Computed values

[PBEsol] As5Ga6Sb (space group P31m, trigonal): volume = 24 Å³/atom
[HSE06] ordered PtS0.5Se1.5, point defect Sb(Se) (site 5 of 6) in a sheet, with 5.56% antimony (remark: doubtful): work function = 6.0 eV
[BEEF-vdW] NbPd14Ag (space group P4/mmm), neutral Nb-on-Pd antisite (site 5 of 5), 32-atom cell: density of states within about 0.4 eV of the Fermi level = 0.824 states/eV per atom
[PBEsol] Rb2MnCl4 (space group I4/mmm), O substituting for Cl (next to 1 Mn), 1 in 16: net spin moment of the cell = 1 μB, largest spin moment on one atom = 4.311 μB